{"formula": "HfO2", "case": "(100)-cut slab, slab thickness of about 8 Å", "xc": "DFT-PBE", "VBM depth below vacuum [eV]": 7.14}